Simulation summary

Q: What does PBE0-D3(BJ)/SMD//B3LYP-D4 give for Ge–Se bond oxidation in GeH2(OH)-SeGeH3 (GeSe cluster model) by aqueous H2O2 (multistep oxidation in 1 M etchant with 3 extra explicit solvent waters) (remark: this method missed its lab check; the change with temperature is unreliable; B3LYP-D4 and ωB97M-V disagree, so the saddle may be misplaced)?
A: The log10 of the Eyring rate per bond in s⁻¹ (80 °C, 1 mol/L of etchant) is -5.5.

Q: What does ωB97M-V/C-PCM//B3LYP-D4 give for the aqueous cleavage of the Si-O bond of SiF-O at a corner of the cage Si4O6, whose other corners bear H (a cluster model of SiO2) by F⁻ (3 further explicit waters, etchant at 1 mol/L, associative path) (remark: this method missed its lab check; the change with temperature is unreliable)?
A: The log10 of the Eyring rate per bond in s⁻¹ (80 °C, 1 mol/L of etchant) is 5.4.

Task: estimate the PBE0-D3(BJ)/SMD//B3LYP-D4 result for the aqueous cleavage of the Ga-P bond of Ga(OH)2(H2O)-PH2 (a cluster model of GaP) by HF (3 further explicit waters, etchant at 1 mol/L, direct path with no adduct) (remark: this method missed its lab check; the change with temperature is unreliable; the metal has fewer neighbors than in many solids, so may react far more easily than its film; the metal may hold too few waters; ωB97M-V's barriers on metals are below measured ones).
Answer: log10 of the Eyring rate per bond in s⁻¹ (80 °C, 1 mol/L of etchant) 1.9

Task: estimate the r2SCAN-D4/SMD//B3LYP-D4 result for the aqueous cleavage of the Si-H bond of SiH2(CH3)-H (a cluster model of hydrogen-rich SiC or SiCO) by water (3 further explicit waters, in pure water, direct path with no adduct) (remark: this method missed its lab check; the change with temperature is unreliable).
Answer: log10 of the Eyring rate per bond in s⁻¹ (80 °C, in pure water) -5.9 and log10 of the Eyring rate per bond in s⁻¹ (160 °C, in pure water) -3.9

Task: estimate the r2SCAN-D4/SMD//B3LYP-D4 result for the Si–N bond-breaking step in the wet etching of SiCN (modeled by the Si(CH3)(OH)2-NHSiH3 cluster) by aqueous HF with HCl (3 additional explicit water molecules, 1 M preassociated etchant, associative pathway) (remark: this method missed its lab check; the change with temperature is unreliable; ωB97M-V's Si-N barriers are far below those from measured etch rates).
Answer: log10 of the Eyring rate per bond in s⁻¹ (80 °C, 1 mol/L of preassociated etchant) 7.7

Task: estimate the ωB97M-V/C-PCM//B3LYP-D4 result for the H2F3⁻ pathway for Si–N cleavage of the SiO_xN_y model cluster Si(OSiH3)(NH2)2-NHSiH3 in water (plus 3 explicit H2O, etchant conc. 1 M, proceeding associatively) (remark: this method missed its lab check; the change with temperature is unreliable; probably overstates the barrier, as another protonated group would leave first; ωB97M-V's Si-N barriers are far below those from measured etch rates).
Answer: log10 of the Eyring rate per bond in s⁻¹ (80 °C, 1 mol/L of etchant) 4.4

Q: What does LC-ωPBE-D3(BJ)/SMD//B3LYP-D4 give for the aqueous cleavage of the Si-O bond of SiF3-OSiH3 (a cluster model of SiO2) by water (2 further explicit waters, in pure water, associative path) (remark: this method missed its lab check; the change with temperature is unreliable)?
A: The log10 of the Eyring rate per bond in s⁻¹ (80 °C, in pure water) is 6.0 and the log10 of the Eyring rate per bond in s⁻¹ (160 °C, in pure water) is 5.7.

Q: What does ωB97M-V/C-PCM//B3LYP-D4 give for the oxidation of the Si-Si bond in the SiF3-Si(GeH3)3 cluster (a model for SiGe) by the HO2⁻ anion in aqueous medium (multistep oxidation in 1 M etchant with 3 extra explicit solvent waters) (remark: this method missed its lab check; the change with temperature is unreliable; another path, with a much lower barrier, may be taken instead)?
A: The log10 of the Eyring rate per bond in s⁻¹ (80 °C, 1 mol/L of etchant) is 7.0.